r2SCAN predicts that molybdenum phosphide (MoP2) (C2/m) ((001) in-plane biaxial strain of +3%, no out-of-plane cell relaxation) has a density of electronic states g(E) within roughly 0.2 eV on either side of the Fermi level of 0.294 states/eV per atom, an E_strain of 32.15 meV atom⁻¹ and a ⟨σ∥⟩ (tension positive) of 10.80 GPa. r2SCAN predicts that the Ti-Rh-Al compound Ti2RhAl3 (P3m1) has a density of electronic states g(E) within roughly 0.2 eV on either side of the Fermi level of 0.537 states/eV per atom, a polarization-averaged intraband plasma energy of 3.091 eV, a basal-plane Drude plasma energy ħω_p of 3.704 eV, an intraband plasma energy for polarisation parallel to the c axis of 1.108 eV, an orientationally averaged ρλ figure of merit of 21.52 10⁻¹⁶ Ω m² and an in-plane ρ0 × λ (⊥ c) of 15.15 10⁻¹⁶ Ω m². LAK predicts that the Zr-Co compound Zr2Co (I4/mcm) has a density of electronic states g(E) within roughly 0.2 eV on either side of the Fermi level of 1.006 states/eV per atom. r²SCAN+rVV10 gives hafnium aluminum carbide (Hf2AlC) (R-3m) a density of electronic states g(E) within roughly 0.2 eV on either side of the Fermi level of 0.249 states/eV per atom and an average band velocity magnitude at EF of 6.421 10⁵ m/s. r2SCAN gives the Ba-Rh-Zn compound Ba2Rh2Zn (R-3m) a density of electronic states g(E) within roughly 0.2 eV on either side of the Fermi level of 0.669 states/eV per atom. PBEsol predicts that ordered Sn0.375Ge0.625 (Cm) has a density of electronic states g(E) within roughly 0.2 eV on either side of the Fermi level of 0.073 states/eV per atom. PBEsol predicts that lithium oxide (LiO8) (C2) has a density of electronic states g(E) within roughly 0.2 eV on either side of the Fermi level of 0.286 states/eV per atom. rev-vdW-DF2 gives the Hf-Ru-In compound HfRu2In (Fm-3m) a density of electronic states g(E) within roughly 0.2 eV on either side of the Fermi level of 1.055 states/eV per atom and an average band velocity magnitude at EF of 2.888 10⁵ m/s. PBEsol gives Ti2AgCu (P4mm) (on the lattice of Hf2AgCu) a density of electronic states g(E) within roughly 0.2 eV on either side of the Fermi level of 0.686 states/eV per atom and an average band velocity magnitude at EF of 3.346 10⁵ m/s. r2SCAN predicts that the Ir-Ru compound IrRu3 (Pm-3m) has a density of electronic states g(E) within roughly 0.2 eV on either side of the Fermi level of 0.919 states/eV per atom, an average band velocity magnitude at EF of 6.450 10⁵ m/s, a polarization-averaged intraband plasma energy of 9.735 eV and an orientationally averaged ρλ figure of merit of 4.256 10⁻¹⁶ Ω m². HSE06 gives the Ir-Rh compound Ir5Rh (P4/mmm) a density of electronic states g(E) within roughly 0.2 eV on either side of the Fermi level of 0.741 states/eV per atom. GFN1-xTB (tight binding) gives ordered Ge0.25Si0.75 (R-3) ((0001) biaxial strain, ε = +1%) a density of electronic states g(E) within roughly 0.2 eV on either side of the Fermi level of 0.132 states/eV per atom, an E_strain of 1.648 meV atom⁻¹ and a ⟨σ∥⟩ (tension positive) of 1.275 GPa.